| compound | symmetry | system | theory | remark | energy of formation [eV] |
|---|---|---|---|---|---|
| Cs₂NaVO₄ | No. 11 | neutral Cu interstitial, 32-atom supercell, referenced to the pure elements | r²SCAN+D3(BJ)-ATM | doubtful: it includes the strain energy of another functional's geometry | 3.3 |
| SrPb₃Ti₄O₁₂ | No. 38 | neutral O interstitial, 40-atom supercell, referenced to the pure elements | DFT (PBEsol) | - | 1.4 |
| HfV₃C₄ | No. 166 | neutral Hf on the vanadium site (site 1 of 2), 32-atom supercell, referenced to the pure elements | SevenNet-0 (machine-learned potential) | - | -0.2 |
| Ba2ZnSi3 | Fmmm | neutral Si vacancy (site 2 of 2), 24-atom cell, from the pure elements | r2SCAN meta-GGA | - | 2.0 |
| SrRh4Ga6 | P-6m2 | neutral H interstitial, 33-atom cell, from the pure elements | MS-B86bl | doubtful: it includes the strain energy of another functional's geometry | 0.2 |
| Ag9In2Ga | P4/mmm | neutral In interstitial, 24-atom cell, from the pure elements | r²SCAN+SOC | doubtful: it includes the strain energy of another functional's geometry | 3.2 |
| W₂CoPt₄Cu | No. 123 | neutral Pt on the W site (next to 4 Cu and 8 Pt), 32-atom supercell, referenced to the pure elements | r2SCAN meta-GGA | - | -2.1 |
| CrOF₃ | No. 76 | neutral O vacancy, 40-atom supercell, referenced to the pure elements | r²SCAN+rVV10 | - | 1.1 |
| CdSn5Se6 | C2/m | neutral Se vacancy (site 1 of 2), 36-atom cell, from the pure elements | r2SCAN meta-GGA | - | 1.7 |
| Al3N2As | P3m1 | neutral As vacancy (site 2 of 2), 48-atom cell, from the pure elements | HSE06 hybrid DFT | doubtful: it includes the strain energy of another functional's geometry | -0.3 |
| Be₂H₄BNO₃F₂ | No. 146 | neutral B on the Be site (site 1 of 2), 52-atom supercell, referenced to the pure elements | BEEF-vdW | doubtful: it includes the strain energy of another functional's geometry | 5.6 |
| MgZr₂Mo | No. 123 | neutral Mo on the Mg site, 32-atom supercell, referenced to the pure elements | r²SCAN+SOC | doubtful: it includes the strain energy of another functional's geometry | 0.7 |
| TaWMoP3 | Pmm2 | neutral P vacancy (site 6 of 6), 48-atom cell, from the pure elements | HSE06 hybrid DFT | doubtful: it includes the strain energy of another functional's geometry | 4.0 |
| Zr₃Cr₈Al | No. 156 | neutral Cr vacancy (site 2 of 4), 36-atom supercell, referenced to the pure elements | MACE-MPA-0 (machine-learned potential) | - | 1.7 |
| Fe₄CoPdNi₂ | No. 6 | neutral Fe on the Co site (site 2 of 2), 48-atom supercell, referenced to the pure elements | DFT (PBEsol) | - | 0.3 |
| Sr2CaAg2 | P4/mbm | neutral Ag-on-Ca antisite, 30-atom cell, from the pure elements | AM05 | doubtful: it includes the strain energy of another functional's geometry | 0.5 |